When B19′ PdTi is calculated with HSE06, the density of electronic states g(E) within roughly 0.2 eV on either side of the Fermi level is 0.770 states/eV per atom and the ⟨v_F⟩ is 3.762 10⁵ m/s.

When a neutral vacancy on the Se sublattice in ordered PbS₀.₇₅Se₀.₂₅ [Cmmm] (periodic cell with 32 atoms) is calculated with HSE06, the calculated energy separation between the highest filled and lowest empty states is 0.049 eV.

We ran HSE06 on a neutral C vacancy in CaC6 [P63/mmc] (42-atom cell, Ca-rich) (remark: doubtful: it includes the strain energy of another functional's geometry) and found that its defect formation enthalpy ΔH_f is 3.74 eV.

When Zn substituting for Cu in Rb2CuTaSe4 [P-1] (1 in 4) is calculated with r²SCAN, the total spin moment per cell is 1 μ_B and the largest atomic spin magnetic moment is 0.226 μ_B.

When HfTaSi [P4/nmm] is calculated with PET-MAD-S 1.6 (machine-learned potential), the elastic stiffness constant C11 is 168.3 GPa, the elastic stiffness constant C12 is 206.8 GPa, the elastic stiffness constant C13 is 69.93 GPa, the elastic stiffness constant C33 is 337.9 GPa and the elastic stiffness constant C44 is 79.87 GPa.

We ran HSE06 on a neutral Br vacancy in a sheet of BiSeBr (36-atom cell) and found that its height difference Δz between the highest and lowest atoms is 3.591 Å, its average outward relaxation of the first-neighbor shell around the defect is -0.089 Å and its largest atomic shift in the host crystal is 0.200 Å.

When the (11-20) surface of BaCaCu2Si2 [P-3m1] (6.1 Å film) is calculated with vdW-DF3-opt1, the calculated E_gap is 0.00 eV.

We ran PBEsol+D3 on Bi2I5Br [P1] (remark: doubtful: it includes the strain energy of another functional's geometry) and found that its formation energy from the elements is -0.84 eV per atom.